DFT results

1. Au2GaTe3 (Cc), I substituting for Te (site 3 of 3), 1 in 18: mBEEF (remark: doubtful: it includes the strain energy of another functional's geometry) substitution energy 0.1 eV
2. orthorhombic Al₂B₃N₅ (Imm2), Ge replacing B (site 2 of 2), 1 in 15: PBEsol substitution energy 4.1 eV
3. trigonal NbZrHf₂S₈ (P3m1), N replacing S (site 1 of 8), 1 in 24: vdW-DF2 (remark: doubtful: it includes the strain energy of another functional's geometry) substitution energy 1.3 eV
4. tetragonal CuBS₂ (I-42d), Mo replacing Cu, 1 in 10: PBEsol substitution energy 3.4 eV
5. Cd6S4SeTe (P1), Mn substituting for Cd (next to 2 S, 1 Se and 1 Te), 1 in 12: HSE06 substitution energy -0.6 eV
6. triclinic Ni₅Nb₃Sb₅ (P1), Ti replacing Nb (site 1 of 2), 1 in 6: MS-B86bl (remark: doubtful: it includes the strain energy of another functional's geometry) substitution energy -0.4 eV
7. half-Heusler RuVSb, Mn replacing Ru, 1 in 8: LDA (remark: doubtful: it includes the strain energy of another functional's geometry) substitution energy 0.8 eV
8. Sc7CoCl12 (R-3), Ti substituting for Sc (next to 5 Cl and 1 Co), 1 in 14: MACE-MPA-0 (machine-learned potential) substitution energy 1.3 eV
9. TiNbV4 (F-43m), Zr substituting for Nb, 1 in 4: PET-OMat-S (machine-learned potential) substitution energy 0.4 eV
10. monoclinic arsenic telluride, Cd replacing Te (site 3 of 3), 1 in 18: r2SCAN+rVV10 substitution energy 0.6 eV
11. trigonal Sn₂S₃Te (P3m1), Sb replacing Te, 1 in 4: PET-MAD-S 1.6 (machine-learned potential) (remark: doubtful: it includes the strain energy of another functional's geometry) substitution energy 0.7 eV
12. orthorhombic PdSi₂P₃ (Imm2), As replacing P (next to 2 Pd and 2 Si), 1 in 15: optB86b-vdW (remark: doubtful: it includes the strain energy of another functional's geometry) substitution energy 0.4 eV
13. tetragonal Zr₄ScN₄ (I4/m), O replacing N, 1 in 16: r2SCAN substitution energy -1.4 eV
14. monoclinic Hg₃Cd₄Te₇ (C2), S replacing Te (site 5 of 7), 1 in 14: PBEsol substitution energy -0.3 eV
15. Ru6IrAg (P4/mmm), Cu substituting for Ag, 1 in 4: HSE06 substitution energy -1.0 eV
16. GaAl2Sb3 (P2), In substituting for Ga, 1 in 4: r2SCAN substitution energy 0.0 eV
17. YPdZnGe2 (I-4m2), Si substituting for Ge, 1 in 10: BEEF-vdW substitution energy -0.2 eV
18. Mg2Si (Fm-3m), S substituting for Si, 1 in 16: r2SCAN (remark: doubtful) substitution energy -1.0 eV
19. trigonal Bi₂Ag₅O₆ (P-31m), Cu replacing Ag (3-fold site), 1 in 15: rev-vdW-DF2 (remark: doubtful: it includes the strain energy of another functional's geometry) substitution energy -0.3 eV
20. cubic Zn₄ScCa (F-43m), Al replacing Zn, 1 in 16: LDA (remark: doubtful: it includes the strain energy of another functional's geometry) substitution energy -0.2 eV
21. A15 Nb3Ge (Pm-3n), Ni substituting for Ge, 1 in 8: mBEEF (remark: doubtful: it includes the strain energy of another functional's geometry) substitution energy 1.4 eV
22. orthorhombic BiAuCa (Cmc2₁), Cd replacing Au, 1 in 8: HSE06 substitution energy 1.0 eV
23. rhombohedral Mg₂SeTe (R3m), S replacing Se, 1 in 16: PBEsol substitution energy -0.3 eV
24. hexagonal NaBC (P6₃/mmc), Ge replacing B, 1 in 18: optB88-vdW (remark: doubtful: it includes the strain energy of another functional's geometry) substitution energy 3.6 eV